DFT results

r²SCAN+rVV10 predicts that C2H4K2N8O2 (P21/c) has a mean Bader charge on potassium atoms of 0.88 e, a mean Bader charge on carbon atoms of 1.05 e, a mean Bader charge on oxygen atoms of -1.29 e, a mean Bader charge on nitrogen atoms of -0.47 e and a mean Bader charge on hydrogen atoms of 0.62 e.
r2SCAN predicts that La(HCO₂)₃ (R3m) has a mean Bader charge on lanthanum atoms of 2.34 e, a mean Bader charge on hydrogen atoms of 0.11 e, a mean Bader charge on carbon atoms of 1.69 e and a mean Bader charge on oxygen atoms of -1.29 e.
r2SCAN predicts that Sr₂Pd₂Pb (C2/c) has a mean Bader charge on strontium atoms of 1.33 e, a mean Bader charge on palladium atoms of -1.02 e and a mean Bader charge on lead atoms of -0.63 e.
r²SCAN+rVV10 gives Tl₅PaS₄ (C2/m) a mean Bader charge on thallium atoms of 0.43 e, a mean Bader charge on protactinium atoms of 2.21 e and a mean Bader charge on sulfur atoms of -1.09 e.
r2SCAN predicts that Ba₃Au₂ (R-3c) has a mean Bader charge on barium atoms of 1.06 e and a mean Bader charge on gold atoms of -1.59 e.
r2SCAN predicts that Sc₅RuGa₂ (Pbam) has a mean Bader charge on scandium atoms of 1.37 e, a mean Bader charge on ruthenium atoms of -2.87 e and a mean Bader charge on gallium atoms of -1.98 e.
r2SCAN gives V₂CoGe (P2₁/m) a mean Bader charge on vanadium atoms of 0.73 e, a mean Bader charge on cobalt atoms of -0.58 e and a mean Bader charge on germanium atoms of -0.89 e.
r2SCAN predicts that Cr₂CoNi₆ (Fmmm) has a mean Bader charge on chromium atoms of 0.70 e, a mean Bader charge on cobalt atoms of -0.02 e and a mean Bader charge on nickel atoms of -0.23 e.